First-principles data

[r²SCAN] amorphous InGaZnO4 (cooled at 3 K/ps), O atom (bonded to 1 In, 1 Ga and 1 Zn; 3.67 Å from the defect) at an O vacancy (charge +2; the missing O was bonded to 2 In, 1 Ga and 1 Zn; nearest metals In at 2.0 Å, Zn at 2.1 Å, Ga at 2.3 Å, In at 2.8 Å and In at 2.8 Å) (remark: not checked against measurements; a learned potential made the glass; includes a lasting rearrangement of the glass; without the cell's charged background, about 0.2 eV higher per unit of positive charge; with the core hole its sign may differ): initial-state oxygen 1s core-electron binding energy minus its mean value in the film without defects = 0.05 eV, change in the atom's initial-state O 1s binding energy on introducing the defect = -0.26 eV